DFT results

1. NiGe2 (Pnnm): DFT (r2SCAN) density 7.362 g/cm³, mean distance to the nearest neighbour 2.388 Å, lattice constant a 5.689 Å, lattice constant b 5.785 Å, lattice constant c 2.796 Å, mean distance from the Ni site to its 6 nearest neighbours 2.396 Å
2. antiperovskite Rb₃OBr: DFT (r2SCAN) density 3.540 g/cm³, mean distance to the nearest neighbour 2.971 Å, lattice constant a 5.488 Å, mean distance from the Rb site to its 2 nearest neighbours 2.744 Å
3. Al₂Hg₂ScBa (P3̄m1, #164): DFT (r2SCAN) density 7.019 g/cm³, mean distance to the nearest neighbour 2.903 Å, lattice constant a 4.624 Å, lattice constant c 8.144 Å, mean distance from the Sc site to its 12 nearest neighbours 3.066 Å
4. CSe (Pnma, #62): HSE06+D3 density 2.294 g/cm³, mean distance to the nearest neighbour 1.659 Å, lattice constant b 7.009 Å, mean distance from the Se site to its first shell of neighbours 1.659 Å
5. Ta₂YLuO₈ (P2, #3): DFT (r2SCAN) density 8.638 g/cm³, mean distance to the nearest neighbour 1.970 Å, lattice constant a 5.085 Å, lattice constant b 5.441 Å, lattice constant c 5.269 Å, β of the conventional cell 96.27 °
6. Al₂Ga₃N₄As (Cm, #8): DFT (r2SCAN) density 5.158 g/cm³, mean distance to the nearest neighbour 1.980 Å, lattice constant a 10.94 Å, lattice constant b 3.315 Å, lattice constant c 8.115 Å, β of the conventional cell 120.4 °
7. Sr₂KAsO (P4/mmm, #123): hybrid DFT (HSE06) density 4.024 g/cm³, mean distance to the nearest neighbour 2.710 Å, lattice constant a 5.030 Å, lattice constant c 4.978 Å, mean distance from the K site to its 2 nearest neighbours 2.489 Å
8. zirconium disulfide (R3̄m, #166): rVV10 density 3.640 g/cm³, mean distance to the nearest neighbour 2.588 Å, lattice constant a 3.707 Å, lattice constant c 17.86 Å, mean distance from the Zr site to its 6 nearest neighbours 2.588 Å [experiment: ZrS2 (P-3m1): density = 3.82 g/cm³ (pycnometry)]